Calculated properties

| Crystal | Space group | Case | Method | Remark | Result |
|---|---|---|---|---|---|
| pristine W(110) | - | ordered monolayer of the phosphonic acid C8H19O3P (R-PO(OH)2 → RPO3H* + ½ H2, R = octyl) | r2SCAN+rVV10 on rev-vdW-DF2 geometries | this kind of calculation missed its lab check | grafting density giving the lowest per-molecule energy (of 3.54, 4.04 and 4.72) 4.72 molecules/nm² |
| step in which adsorbed CH3C(C)CHC(CH2)CH3 and adsorbed O react to give adsorbed CH3C(C)CHC(CH)CH3 and adsorbed OH on Ru(0001) | - | - | RPBE//rev-vdW-DF2 | - | activation energy Ea (reference: reactants adsorbed separately) 1.53 eV |
| a-InGaZnO4 (cooling rate 270 K/ps) | - | Zn atom (bonded to 4 O at 1.92 to 2.09 Å), sample 1, generated by quenching, no defect introduced | r2SCAN with semicore states | such values missed their lab check; a learned potential made the glass | ⁶⁷Zn quadrupole coupling constant (C_Q) -21.7 MHz |
| Si0.75Ge0.25(001)-2×1 with H surface coverage, in-plane lattice constant fixed to that of Si (ε = −1.0%) | - | reaction Si2H6(g) + H* → SiH3* + SiH4(g) (exchange with a surface group; the molecule's Si atom gives one of its own H atoms to the leaving group, and takes the surface's) at a surface Si atom, surface cell area 2.36 nm² | transition-state theory on ωB97M-V//r2SCAN+rVV10 with a CCSD(T) cluster correction | not checked against measurements; one random arrangement of the alloy | log10 r (r in s⁻¹ per free site), from the gas phase at 1 Torr and 400 °C -9.7; log10 r (r in s⁻¹ per free site), from the gas phase at 1 Torr and 600 °C -6.9; log10 r (r in s⁻¹ per free site), from the gas phase at 1 Torr and 800 °C -5.1; log10 r (r in s⁻¹ per free site), from the gas phase at 1 Torr and 1000 °C -3.8; log10(k/s⁻¹) from the adsorbed state at 400 °C -2.4; log10(k/s⁻¹) from the adsorbed state at 600 °C 1.0 |
| amorphous In-Ga-Zn oxide (In:Ga:Zn = 1:2:1) | - | O atom (bonded to 2 In and 1 Ga; 3.98 Å from the defect) at an O vacancy holding one H (charge +1; as H on metal; the missing O was bonded to 1 In and 2 Ga; nearest metals Ga at 1.9 Å, In at 2.0 Å, Ga at 2.9 Å, In at 3.1 Å and Zn at 3.3 Å) | r2SCAN meta-GGA | such values missed their lab check; a learned potential made the glass; includes a lasting rearrangement of the glass; the sign means little, as η is near 1 | C_Q (e²qQ/h) of ¹⁷O 5.24 MHz; electric field gradient asymmetry parameter 0.94 |
| H-free a-SiO_xC_y with 9 at.% C (cell composition Si42C10O64) | - | one Cl2 molecule, site of lowest insertion energy in one supercell, nearest atom of the unperturbed glass 3.08 Å from its center, tightest contact Cl–O 2.71 Å | r2SCAN+rVV10 | not checked against measurements; the glass is a bond-switching model; for the intact gas, which may also react with the glass | incorporation energy E_inc (free-gas reference, negative means bound) -0.65 eV; vibrational zero-point contribution to the solution energy E_sol 0.02 eV |
| gaseous Fe(CO)3(SMe2) | - | name: tricarbonyl(dimethyl sulfide)iron | ωB97M-V without VV10//ωB97X-D3(BJ) | not checked against measurements; a ground state's spin is unsure | rotationally averaged electronic polarisability in the static limit 19.1 Å3 |
| Ba2MgIr4Ge4 | Cmcm, orthorhombic | DFT-r2SCAN optimised structure, b0 < a0 < c0 | r2SCAN + spin-orbit coupling | - | areal ballistic conductance for transport normal to the (111) plane 0.147 ×10¹⁵ S/m² |
| a-In–Ga–Zn–O with cation ratio In:Ga:Zn = 5:1:6 | - | O atom (bonded to 2 In and 2 Zn; 3.47 Å from the defect) at interstitial H (charge -1; as H on metal; nearest metals Zn at 1.7 Å, Zn at 1.8 Å, In at 2.6 Å, In at 2.9 Å and Ga at 3.0 Å) | LAK on r2SCAN geometries | such values missed their lab check; a learned potential made the glass; usually not the lowest form at this charge | C_Q (e²qQ/h) of ¹⁷O -1.35 MHz |
| Al(CH3)3 adsorbed on the CH2CHCH2-precovered (3.2 nm⁻²), Al/Ni-terminated NiAl(110) surface | - | 0.94 nm² surface supercell | r2SCAN+rVV10//rev-vdW-DF2 | the same calculation in rev-vdW-DF2 missed its lab check on clean surfaces | E_ads (negative if bound) -0.83 eV |
| (2×1)-reconstructed Si(100) surface with each dimer atom capped by a single Cl | - | etch step Cl2(g) → Cl (on the site's neighbour Si) + Cl (on the site's own Si), with the surface's Si-Si parted (the first reaction of Cl2 near the Si-O back bond of (*O)(*Si)(*SiCl)SiCl; O inserted in one of its back bonds), 1.18 nm² supercell | HSE06-D3(BJ)//r2SCAN+rVV10 | not checked against measurements | reactant adsorption energy (negative if bound) -0.21 eV; ΔE_rxn from isolated reactants to product -2.28 eV |
| gas-phase reaction AlEt → Al + Et | - | - | a collision-limit estimate on ωB97M(2)//PBE0-D3(BJ) | not checked against measurements | log10 of an upper bound on the high-pressure rate constant in s⁻¹ at 200 °C -13.7; log10 of an upper bound on the high-pressure rate constant in s⁻¹ at 300 °C -8.3; log10 of an upper bound on the high-pressure rate constant in s⁻¹ at 400 °C -4.6 |
| β-trisilicon tetranitride | - | Fe at an interstitial site, spin magnetic moments of 3 and 2 μB in charge states +1 and 0, respectively | DD-r2SCAN | such values missed their lab check | vertical transition energy for radiative electron capture, initial charge state +1 0.90 eV; vertical photoionisation energy for electron release from charge state 0 2.00 eV; vertical optical emission energy, defect to valence band, charge 0 before capture 4.95 eV; vertical hole photoionization energy of the defect in charge state +1 6.05 eV |
| 6.25 cat.% Y + 6.25 cat.% Sc co-doped tetragonal ZrO2 (P42/nmc) with compensating O vacancies on 3.12% of O sites | - | fully relaxed Zr28Y2Sc2O62 supercell, one special quasi-random structure | GGA-PBEsol | not checked against measurements | shortest axis of the pseudocubic unit cell 5.090 Å; middle pseudocubic lattice parameter 5.099 Å; max(apc, bpc, cpc) 5.123 Å |
| amorphous Si2N2O surface terminated with 1.7 NH2, 3.4 OH and 3.4 NH groups per nm² | - | reaction N-H* + SiH4 → N-SiH3* + H2, 1.18 nm² surface unit cell | r2SCAN+rVV10 | one patch of a glass that a learned potential made; the slab has a lower form | H-H separation at the saddle point (bond formed in the reaction) 1.55 Å; dTS(Si–N) of the bond formed in the reaction 1.85 Å; dTS(N–H) of the bond cleaved in the reaction 1.07 Å; dTS(Si–H) of the bond cleaved in the reaction 2.25 Å; lower limit of the transition-state imaginary frequency 492 cm-1 |
| the gas-phase ion-pair formation e⁻ + AcOH → CH2C(O)OH⁺ (rearranged) + H⁻ + e⁻ | - | parent molecule: acetic acid | PBE0-D3(BJ)//ωB97X-D3(BJ) | not checked against measurements | thermodynamic threshold energy at 0 K 11.82 eV |